Calculated properties

| Compound | Symmetry | Case | Method | Result |
|---|---|---|---|---|
| lead iodide | Cmce | 2D sheet, 4 monolayers | LDA | ionisation energy 6.36 eV |
| Hf2 O8 Ti1 V1 | Pm | Cl substitutional on O (Cl_O) (site 3 of 8), 1 out of 16 | r2SCAN | net spin magnetisation per cell 3 μB; highest spin moment of any atom 1.243 μB |
| yttrium orthoaluminate | - | (11-20) slab, thickness ≈ 11 Å, S substituted for the outermost O | PBE | electron affinity χ 4.14 eV |
| N3 Nb1 Ta5 | Cm | - | SCAN | density of electronic states g(E) within roughly 0.4 eV on either side of the Fermi level 0.350 states/eV per atom |
| Mn1 Ta1 (100) | Cmmm | 9.6 Å thick | PBE | mean nearest-neighbour distance 2.549 Å; slab thickness between the outermost nuclei 8.097 Å; smallest interatomic separation 2.484 Å |
| As1 Ga1 In3 N3 (11-20) | P3m1 | 3.6 Å thick | revPBE+D3(BJ) | ionisation energy 5.29 eV |
| ordered Ge0.75Si0.25 (10-10) | P63mc | H-terminated 10.3 Å slab | PBE | theoretical VBM–CBM gap 0.79 eV |
| ordered Ta0.5Nb0.5C (11-20) | P-6m2 | 5.6 Å thick | SevenNet-l3i5 (machine-learned potential) | specific surface energy 1.97 J m⁻² |